Simulation summary

Within r2SCAN+rVV10 and r2SCAN, Ag3NbTe4 (P-43m, cubic) is found to have a highest electromechanical coupling k² in the thickness-shear mode of 2.1 %, a maximum effective transverse piezoelectric coefficient e31,f of 0.16 C/m2 and a (e31,f²/ε)_max of 0.35 GPa.